Calculated properties

- CePuH2Br4 (P-6m2): r²SCAN+rVV10 E_f -1.64 eV/atom
- C6I2F4 (P21/c): r²SCAN+rVV10 iodine electric field gradient (Vzz) 126 ×10²¹ V/m², η of the EFG at I 0.15, I quadrupolar coupling constant CQ (absolute value) 2098 MHz, highest pure quadrupole resonance frequency of iodine 627 MHz
- CsNaNpF6 (P-31c): r²SCAN+U local magnetic moment on Np 2.58 μB
- Ca2Ag7Zn (P-4m2): DFT-r2SCAN ε2^inter(0.5 eV) 77, ε2^inter(0.75 eV) 41, ε2^inter(1 eV) 28, ε2^inter(1.25 eV) 18, ε2^inter(1.5 eV) 14, ε2^inter(2 eV) 7.7
- CuGa2Se4 (I-42m): DFT-r2SCAN ε2^inter(3 eV) 2.1, ε2^inter(5 eV) 9.1
- PuSi (Pnma): DFT-r2SCAN magnitude of the Pu spin magnetic moment with spin-orbit coupling 4.86 μB, net spin moment with SOC 5.68 μB per formula unit
- YPd2Sn (P63/mmc): DFT-r2SCAN mean Bader charge on yttrium atoms 1.79 e, mean Bader charge on palladium atoms -0.98 e, mean Bader charge on tin atoms 0.16 e
- Mn2Fe2Co2GaAl (P-4m2): DFT-r2SCAN shear modulus of elasticity 100 GPa, Young's modulus 239 GPa, Poisson's ratio σ 0.19, ρ 7.52 g cm⁻³, bulk modulus (K) 130 GPa, universal anisotropy index (5G_V/GR + KV/KR − 6) 0.82
- GdNi7O12 (Im-3): r²SCAN+U ρ 6.75 g cm⁻³
- TiNiAu2 (Pmmn): DFT-r2SCAN plasma energy ħω_p 3.23 eV, rms Fermi velocity ⟨v_F²⟩^(1/2) 3.59 ×10⁵ m/s, ρλ 18.6 ×10⁻¹⁶ Ω m², ωp,min 1.83 eV, max. plasma freq. 4.11 eV, resistivity–mean free path product along the best axis 11.1 ×10⁻¹⁶ Ω m²
- ZnGeTeO6 (P-31c): DFT-r2SCAN hydrostatic pressure coefficient of the energy gap 40.6 meV/GPa, calculated dE_g/d ln V -5.85 eV, calculated change in the smallest direct energy gap per unit volumetric strain -6.34 eV, bulk modulus (K) 144 GPa
- MoMnP (Pnma): DFT-r2SCAN mean Bader atomic volume of molybdenum 13.7 Å³, mean Bader atomic volume of manganese 9.9 Å³, mean Bader atomic volume of phosphorus 14.6 Å³
- Na3Pb2PaSe6 (C2/m): r²SCAN+rVV10 volume per atom 26.9 Å^3/atom
- ScZrZn2 (Cmcm): DFT-r2SCAN N(EF) 0.63 per eV per atom
- Ti2VPtC (P4/mmm): r²SCAN + spin-orbit coupling orbital contribution to the V magnetic moment with spins oriented along the c axis -0.004 μB, V orbital magnetic moment (spin quantization axis along a) -0.009 μB
- tetragonal triuranium silicide: DFT-r2SCAN ε2^inter(0.5 eV) 118, ε2^inter(0.75 eV) 98, ε2^inter(1 eV) 92, ε2^inter(1.25 eV) 72, ε2^inter(1.5 eV) 54, ε2^inter(2 eV) 33